Computed values

We ran r²SCAN on Mn₂AlN in P6₃/mmc, hexagonal and found that its volume is 11.6 Å3/atom.

When the TiFeSi (122) surface in P6̄2m, hexagonal is calculated with r²SCAN, the E_surf is 2.38 J m-2.

We ran r²SCAN on the ZnBe₂Te₃ (010) surface in Imm2, orthorhombic and found that its E_surf is 0.37 J m-2.

In experiments on CuN3 (I41/a), the band gap is 4.17 eV. When CuN₃ in I4₁/amd, tetragonal is calculated with HSE, the calculated bandgap energy is 2.04 eV.

We ran r²SCAN on Fe₄Ni₁₅Rh in P4/mmm, tetragonal and found that its first-step mass gain due to S uptake is 2.7 %.

We ran r²SCAN on Si₂N₃H in Cmc2₁, orthorhombic and found that its magnetic moment per atom is 0.00 Bohr magnetons per atom.

We ran r²SCAN+rVV10 on the HgCd₂Se₂S (110) surface in Cmc2₁, orthorhombic and found that its VBM depth below vacuum is 5.96 eV.

When LiMnO₄·3H₂O in P6₃mc, hexagonal is calculated with r²SCAN, the rigidity modulus is 14 GPa and the elastic modulus is 35 GPa.

When the (110) surface of Sc4AuAl3 in P4/mmm is calculated with r²SCAN, the WF is 3.76 eV.

We ran r²SCAN on chalcopyrite ZnSiN₂ and found that its rigidity modulus is 128 GPa and its elastic modulus is 321 GPa.

When KSr₄(BO₃)₃ in Ama2, orthorhombic is calculated with r²SCAN, the rigidity modulus is 44 GPa and the elastic modulus is 113 GPa.

When Nb₄Mo₃Ru in Pmmm, orthorhombic is calculated with derived from VASP (r²SCAN) and from the RPA on formation and cohesion (on r²SCAN's orbitals), the random-phase approximation energy of formation relative to the DFT value is 0.002 eV atom⁻¹.

We ran a fit to the RPA's screening (on r²SCAN's bands) on MgSiO₃ in P1̄, triclinic and found that its range-separation parameter μ is 1.44 Å⁻¹.

We ran r²SCAN on Mn₃CoB₄ in Pm, monoclinic and found that its magnetic moment per atom is 0.84 Bohr magnetons per atom.

We ran r²SCAN on the (331) surface of PdGa2 in Fm-3m and found that its WF is 4.51 eV.

We ran r²SCAN on SmCo4Cu in P-6m2 and found that its volume is 14.0 Å3/atom.

When Mo₂Mn₃Si in P6₃/mmc, hexagonal is calculated with r²SCAN, the ρ is 8.21 g/cm^3, the decomposition energy ΔE_d (compound minus competing phases) is 56 meV/atom, the cohesive energy is 4.42 eV atom⁻¹ and the Fermi-level density of states is 0.75 per eV per atom.

We ran r²SCAN on LaCoSb₃ in Pbcm, orthorhombic and found that its ρ is 7.56 g/cm^3, its decomposition energy ΔE_d (compound minus competing phases) is 59 meV/atom, its cohesive energy is 3.89 eV atom⁻¹ and its Fermi-level density of states is 0.40 per eV per atom.

We ran r²SCAN on the Ca₂CrNbO₆ (101̄) surface in P2₁/c, monoclinic and found that its E_surf is 1.52 J m-2.

We ran r²SCAN on the BaSrMo₂O₆ (110) surface in Fm3̄m, cubic and found that its E_surf is 1.41 J m-2.

When KTi₃Bi₅ in P6/mmm, hexagonal is calculated with r²SCAN+rVV10, the B_0 is 35 GPa.

We ran r²SCAN on Sc₅Bi₄Se in R3̄m, rhombohedral and found that its enthalpy of formation is -1.01 eV atom⁻¹.

We ran r²SCAN+U on SrV10O15 in Cmce (remark: the magnetic order is undecided) and found that its largest atomic magnetic moment is 1.73 μB, its μ_0M is 0.00 T and its energy by which FM order is favored over the best competing order is -58 meV per magnetic atom.

When Sc₂Ir in Fd3̄m, cubic is calculated with r²SCAN, the magnetic moment per atom is 0.00 Bohr magnetons per atom.

When CeNiC₂ in Amm2, orthorhombic is calculated with r²SCAN, the B_0 is 140 GPa.

We ran the RPA on the spins' coupling (on r²SCAN+U's orbitals) on Zn₄MnTe₄Se in I4̄, tetragonal (remark: too small to rank the orders) and found that its energy of antiparallel relative to parallel spins in the random phase approximation is -1 meV per magnetic atom.

We ran HSE on BaSrF4 in I41/amd and found that its calculated bandgap energy is 8.76 eV.

We ran r²SCAN+U on CaMn₂SnO₆ in P4₂/n, tetragonal and found that its magnetic moment per atom is 0.80 Bohr magnetons per atom.

When the monoclinic NaSbS₂ (221̄) surface in C2/c, monoclinic is calculated with r²SCAN+rVV10, the E_surf is 0.40 J m-2.

When LiCuPO4 in I-4 is calculated with r²SCAN+U, the B_0 is 72 GPa.

We ran r²SCAN+rVV10 on Cs2Te in Fm-3m and found that its magnetic moment per atom is 0.00 Bohr magnetons per atom.

We ran r²SCAN on Mg₇Sn in P6̄m2, hexagonal and found that its B_0 is 43 GPa.